Computed values

HSE06 hybrid DFT predicts that Co2N in Pnnm (+3.6% shear strain between [010] and [100]) has a near-Fermi-level density of states (DOS, window half-width ≈ 0.2 eV) of 0.415 states/eV per atom, an E$_{strain}$ of 5.749 meV/atom and a shear stress of 5.915 GPa.
revTPSS predicts that Hf$_2$O in P$\bar{3}$m1 (in the unit cell of Ti$_2$O) has a near-Fermi-level density of states (DOS, window half-width ≈ 0.2 eV) of 0.217 states/eV per atom and a mean magnitude of the group velocity on the Fermi surface of 6.573 10⁵ m/s.